Calculated properties

| Compound | Space group | System | Method | Remark | Result |
|---|---|---|---|---|---|
| rhombohedral ordered Mg0.4Zn0.6O | #160 | pressurized to 2 GPa | DFT-PBE | - | hole eff. mass (directional harmonic avg.) 0.826 m_0 |
| orthorhombic Rb2Ge2Br3I3 | #47 | pressurized to 1.5 GPa | DFT-PBE | - | cell length a 5.408 Å; b-axis length 5.709 Å; lattice parameter c 11.74 Å; mass per unit volume 4.292 g cm⁻³; average nearest-neighbour interatomic distance 3.015 Å; average nearest-neighbor distance at the 12-coordinate Rb site 4.007 Å |
| tetragonal In2LaSiGe | #107 | - | SevenNet-0 (machine-learned potential) | - | lowest optical phonon frequency at Γ (imaginary shown as negative) 31.25 cm^-1 |
| monoclinic Nb4Ta2C3 | #8 | - | DFT-PBE | - | N(E) within ~0.2 eV of EF 0.349 states/eV per atom |
| trigonal ordered Hg0.5Zn0.5S | #156 | - | Stillinger-Weber (force field) | without LO-TO splitting | highest phonon wavenumber at q = 0 (without LO–TO splitting) 449 cm^-1 |
| hexagonal VInP2Cl2 | #187 | - | revPBE | doubtful: it includes the strain energy of another functional's geometry | enthalpy of formation -0.35 eV per atom |
| hexagonal Zn2MgO3 | #186 | - | rigid-ion Morse (force field) | - | energy difference ΔE with respect to the P3m1 arrangement having 33% dissimilar-atom pairs -0.006 meV/atom |
| antiperovskite Sc3BPb | - | - | PET-OMat-S (machine-learned potential) | - | bulk modulus B0 83 GPa |
| FeSi-type RuSi | P213 | +1.5% uniaxial strain along [111] | DFT-PBEsol | - | volume 13.0 Å³/atom |
| GeSc2SeTe3 | Imm2 | -1.2% biaxial strain in the (001) plane | DFT-PBE | doubtful: the gap is so narrow that the bands may be inverted | me* 0.44 m_0 |
| Rb4RhAuC4 | P-3m1 | - | optB88-vdW | - | volume 26.2 Å³/atom |
| rhombohedral AlYN2 | #166 | lattice fixed to that of YScN2 | DFT-PBE | - | me* 0.37 m_0 |
| Pd9In2Sn | P-3m1 | on the lattice of Ag9In2Sn | RPBE | doubtful | N(E) within ~0.4 eV of EF 0.640 states/eV per atom |
| tetragonal GePb5 | #119 | pressurized to 1 GPa | MACE-MPA-0 (machine-learned potential) | - | volume 37.8 Å³/atom |
| CaZn3O4 | Amm2 | - | DFT-PBE | - | bulk modulus B0 100 GPa |
| AlB3N3P | P-6m2 | - | DFT-PBE | - | calculated band gap 0.32 eV |
| GaInSeTe | - | atomically thin sheet | DFT-PBE | doubtful | ionisation energy 5.34 eV |
| trigonal W3TaS4Se4 | #156 | [1-100] axis strained uniaxially by -0.5% | GFN1-xTB (tight binding) | - | N(E) within ~0.4 eV of EF 0.262 states/eV per atom; strain energy per atom 0.237 meV/atom; axial stress under uniaxial loading (tensile positive) -0.867 GPa |
| AlB2-type molybdenum diboride | - | under +0.75% shear between [0001] and [11-20] | DFT-r2SCAN | doubtful: differences from other cells or methods may come from unequal k-meshes, smearings or other settings; without LO-TO splitting | highest phonon wavenumber at q = 0 (without LO–TO splitting) 849 cm^-1 |
| cubic NbVAg2O6 | #225 | lattice fixed to that of Na2VNbO6 | MACE-MPA-0 (machine-learned potential) | - | lowest optical phonon frequency at Γ (imaginary shown as negative) -223.5 cm^-1 |
| triclinic H2ZnSO5 | #2 | -2.4% equibiaxial strain in (100) | DFT-PBEsol | - | hole eff. mass (directional harmonic avg.) 2.066 m_0; strain energy per atom 5.723 meV/atom; half-trace of the in-plane stress tensor (compression negative) -3.537 GPa |
| trigonal Na3ClI2 | #164 | - | DFT-PBE | - | cell length a 4.419 Å; lattice parameter c 10.84 Å; mass per unit volume 3.246 g cm⁻³; average nearest-neighbour interatomic distance 3.091 Å; shortest bond length from I to its first coordination sphere 3.208 Å; longest I bond length in the first coordination shell 3.210 Å |
| trigonal Ga3YN4 | #156 | - | PET-OMat-S (machine-learned potential) | without LO-TO splitting | highest phonon wavenumber at q = 0 (without LO–TO splitting) 690 cm^-1 |
| hexagonal NiPd | #187 | +1.5% equibiaxial strain in (10-10), other strain components zero | SCAN | - | total magnetic moment per atom 0.60 μB/atom |